Calculated properties

When monoclinic Rb$_{16}$Li$_{8}$InAl$_{7}$H$_{48}$ (C2/m) is calculated with r2SCANh, the net spin moment is 0.0 μB/atom. We ran r2SCAN on Ba2Gd2O5 (P4mm) and found that its net spin moment is 0.0 μB/atom. When monoclinic Li$_{2}$PdO$_{3}$ (lithium palladium oxide) (C2/m) is calculated with r2SCAN+rVV10, the net spin moment is 0.0 μB/atom. We ran r2SCAN on hexagonal CaYIn intermetallic (P6$_{3}$/mmc) and found that its net spin moment is 0.0 μB/atom. When hexagonal CaNi$_{3}$ZnAl intermetallic (P$\bar{6}$2m) is calculated with r2SCAN, the net spin moment is 0.0 μB/atom. We ran r2SCAN on rhombohedral Rh$_{3}$InSnSe$_{2}$ (rhodium indium tin selenide) (R$\bar{3}$m) and found that its net spin moment is 0.0 μB/atom. We ran r2SCAN+rVV10 on cubic Hf$_{2}$TcPd intermetallic (Fm$\bar{3}$m) and found that its net spin moment is 0.0 μB/atom. When Fe5Pd7 (P4/mmm) is calculated with r2SCAN, the net spin moment is 1.5 μB/atom.